First-principles data

- rutile TiO₂ in P4₂/mnm, #136, silver substitutional on titanium (Ag_{Ti}), charge -2, spin 1/2, about C2h symmetry, nucleus: Ti with 6 O at 1.81 to 2.03 Å, 2.95 Å from the atom with the most spin, mean of 2 alike: HSE06 (remark: hardly checked against measurements for such a metal) ⁴⁷Ti principal hyperfine coupling constant (smallest in magnitude) 0.57 MHz, principal value of A(⁴⁷Ti) with the second-largest magnitude 0.69 MHz, ⁴⁷Ti principal hyperfine coupling constant (largest in magnitude) 0.82 MHz, core-polarization contribution to the ⁴⁷Ti isotropic hyperfine coupling -0.39 MHz